Simulation summary

We ran WC on zinc-blende SiGe (F-43m) (-1% biaxial strain in the (001) plane) and found that its hole mass (harmonic mean over directions) is 0.148 m_e.
We ran r2SCAN meta-GGA on defect chalcopyrite HgAl$_{2}$S$_{4}$ (remark: doubtful) and found that its hole mass (harmonic mean over directions) is 2.292 m_e.
When ScYN2 (R3m) is calculated with DFT (PBE) (remark: doubtful), the hole mass (harmonic mean over directions) is 1.615 m_e.
When hexagonal delafossite ScCuO$_{2}$ is calculated with DFT (PBEsol) (remark: doubtful), the hole mass (harmonic mean over directions) is 1.999 m_e.
We ran DFT-LDA on β-cristobalite silica (I$\bar{4}$2d, No. 122) ((001) biaxial strain, ε = +1%) and found that its hole mass (harmonic mean over directions) is 2.821 m_e, its energy relative to the unstrained cell is 0.280 meV/atom and its mean in-plane stress, positive in tension is 0.333 GPa.
When α-boron (under biaxial strain of -2.4% in the (10$\bar{1}$0) plane, other dimensions fixed) is calculated with r2SCAN meta-GGA, the hole mass (harmonic mean over directions) is 0.253 m_e. As measured, unstrained B (β-rhombohedral, R-3m) has a hole mass of 1.8 m_e.
We ran GLLB-SC on GaBP2 (P-4m2) and found that its hole mass (harmonic mean over directions) is 0.259 m_e.
We ran DFT (PBE) on zincblende gallium phosphide and found that its hole mass (harmonic mean over directions) is 0.213 m_e. Experiment gives it a hole mass of 0.6 m_e (cubic).
When CsAu3Se2 (P-3m1) is calculated with DFT (PBEsol), the hole mass (harmonic mean over directions) is 0.408 m_e, the shear modulus (Hill average) is 6.24 GPa, the Young's modulus (Hill average) is 16.16 GPa, the elastic constant C11 is 27.63 GPa and the elastic constant C12 is 11.06 GPa.
We ran DFT (PBEsol) on trigonal AlBN$_{2}$ (P3m1, No. 156) (ε_[1$\bar{1}$00] = -1.5%, uniaxial) and found that its hole mass (harmonic mean over directions) is 0.848 m_e, its shear modulus (Hill average) is 146.2 GPa, its Young's modulus (Hill average) is 369.3 GPa, its energy relative to the unstrained cell is 2.225 meV/atom and its uniaxial stress, positive in tension is -5.816 GPa.
We ran r2SCAN meta-GGA on rhombohedral ordered Ga$_{0.5}$Al$_{0.5}$N (R3m, No. 160) ((0001) biaxial strain, ε = -1.6%) and found that its hole mass (harmonic mean over directions) is 0.526 m_e, its energy relative to the unstrained cell is 9.266 meV/atom and its mean in-plane stress, positive in tension is -8.432 GPa.
When rhombohedral Ca$_{2}$PI (R$\bar{3}$m, No. 166) ((11$\bar{2}$0) biaxial strain, ε = -2.4%) is calculated with PBEsol+D3(BJ), the hole mass (harmonic mean over directions) is 0.623 m_e.
We ran PBEsol+D3 on rocksalt calcium sulfide (Fm$\bar{3}$m, No. 225) (ε_[001] = -1%, uniaxial) and found that its hole mass (harmonic mean over directions) is 0.454 m_e.
When trigonal ScInGaN$_{3}$ (P3m1, No. 156) is calculated with LAK, the hole mass (harmonic mean over directions) is 0.688 m_e.
When B3 beryllium selenide ((001) biaxial strain, ε = -2.25%) is calculated with AM05, the hole mass (harmonic mean over directions) is 0.348 m_e.
When rhombohedral Sc$_{2}$GaAlN$_{4}$ (R3m, No. 160) is calculated with DFT-LDA, the hole mass (harmonic mean over directions) is 0.670 m_e.
We ran DFT (PBE) on antifluorite Rb2S (Fm-3m) (remark: doubtful) and found that its hole mass (harmonic mean over directions) is 2.727 m_e.
We ran r2SCAN+D4 on antifluorite lithium selenide (at 1.5 gigapascals) and found that its hole mass (harmonic mean over directions) is 0.601 m_e.
When Li2CN2 (I4/mmm) (at 6 GPa) is calculated with PW91, the hole mass (harmonic mean over directions) is 1.057 m_e.
When antifluorite lithium telluride (ε_[111] = +1.2%, uniaxial) is calculated with DFT (PBEsol), the hole mass (harmonic mean over directions) is 0.452 m_e, the shear modulus (Hill average) is 18.63 GPa, the Young's modulus (Hill average) is 45.26 GPa, the energy relative to the unstrained cell is 0.509 meV/atom and the uniaxial stress, positive in tension is 0.610 GPa.
We ran PW91 on rhombohedral CdZnSSe (R3m, No. 160) and found that its hole mass (harmonic mean over directions) is 0.243 m_e.
When tetragonal Nb$_{2}$Fe$_{2}$SbAs (P$\bar{4}$m2, No. 115) is calculated with revTPSS, the hole mass (harmonic mean over directions) is 0.989 m_e and the energy of mixing from NbFeSb and NbFeAs in the F-43m structure is 32.80 meV/atom.
When MgZnSe2 (P3m1) is calculated with DFT (PBE), the hole mass (harmonic mean over directions) is 0.354 m_e.
We ran WC on rocksalt sodium chloride (Fm$\bar{3}$m, No. 225) and found that its hole mass (harmonic mean over directions) is 1.281 m_e.